Computed values

Within r²SCAN, the (0001) surface of ErPdSn [P-62m] (ending in Pd2Sn3 over Er3Pd and, on the other side, ending in Er3Pd over Pd2Sn3) is found to have a surface energy γ̄ (mean of top and bottom surfaces) of 1.45 J/m2 and a directionally averaged mean tensile surface stress f of 0.6 N/m.
Within r²SCAN, the (0001) surface of ThRhGa [P-62m] (ending in Th3Rh over Rh2Ga3 and, on the other side, ending in Rh2Ga3 over Th3Rh) is found to have a surface energy γ̄ (mean of top and bottom surfaces) of 1.70 J/m2 and a directionally averaged mean tensile surface stress f of 0.6 N/m.
a (100)-oriented cubic perovskite strontium hafnate surface (HfO$_2$ termination above SrO and, on the other side, SrO termination above HfO$_2$) was studied in r²SCAN, where its surface energy γ̄ (mean of top and bottom surfaces) equals 1.25 J/m2, its E$_{SS}$ − E$_V$ (filled surface states) equals 0.39 eV, its onset of empty surface states below the bulk CB edge equals 0.43 eV and its directionally averaged mean tensile surface stress f equals 1.5 N/m.
a (101)-oriented BaAgInGe$_2$ surface [I$\bar{4}$m2] (Ag termination above Ge and, on the other side, Ba termination above In) was studied in r²SCAN, where its surface energy γ̄ (mean of top and bottom surfaces) equals 0.63 J/m2 and its directionally averaged mean tensile surface stress f equals 1.1 N/m.
The (110) surface of BeCdSi2As4 [I-4] (ending in As over BeSi and, on the other side, ending in CdSiAs2 over As) was studied in r²SCAN, where its surface energy γ̄ (mean of top and bottom surfaces) equals 0.74 J/m2, its onset of empty surface states below the bulk CB edge equals 0.78 eV and its directionally averaged mean tensile surface stress f equals 0.9 N/m.
The (10-10) surface of SrCu2GeS4 [P3221] (ending in S over Ge and, on the other side, ending in S over Cu) was studied in r²SCAN, where its surface energy γ̄ (mean of top and bottom surfaces) equals 0.60 J/m2, its onset of empty surface states below the bulk CB edge equals 0.17 eV and its directionally averaged mean tensile surface stress f equals 0.2 N/m.
a (100)-oriented ScCu$_4$Sn surface [F$\bar{4}$3m] (Sc termination above 2 Cu and, on the other side, 2 Cu termination above Sn) was studied in r²SCAN, where its surface energy γ̄ (mean of top and bottom surfaces) equals 1.29 J/m2 and its directionally averaged mean tensile surface stress f equals 1.9 N/m.
The (100) surface of Sr2GdO4 [Pbam] (ending in Gd over Sr and, on the other side, ending in Sr over O) was studied in r²SCAN, where its surface energy γ̄ (mean of top and bottom surfaces) equals 1.02 J/m2 and its directionally averaged mean tensile surface stress f equals -0.6 N/m.
Within r²SCAN, a (0001)-oriented InTaSe$_2$ surface [P$\bar{6}$m2] (Se termination above Ta and, on the other side, In termination above Se) is found to have a surface energy γ̄ (mean of top and bottom surfaces) of 0.23 J/m2 and a directionally averaged mean tensile surface stress f of 0.0 N/m.
Within r²SCAN, the (001) surface of Ba6O5F [C2/m] (ending in half a plane of Ba over 3 O and, on the other side, ending in half a plane of Ba over O2F) is found to have a surface energy γ̄ (mean of top and bottom surfaces) of 0.58 J/m2 and a directionally averaged mean tensile surface stress f of -0.1 N/m.
The (111) surface of UCu4Ag [F-43m] (ending in half a plane of Ag over 3 Cu and, on the other side, ending in half a plane of Ag over Cu) was studied in r²SCAN, where its surface energy γ̄ (mean of top and bottom surfaces) equals 1.49 J/m2 and its directionally averaged mean tensile surface stress f equals 1.2 N/m.
a (111)-oriented PrV$_2$Al$_{20}$ surface [Fd$\bar{3}$m] (3 Al termination above VAl$_3$ and, on the other side, Pr termination above 3 Al) was studied in r²SCAN, where its surface energy γ̄ (mean of top and bottom surfaces) equals 1.07 J/m2 and its directionally averaged mean tensile surface stress f equals 2.5 N/m.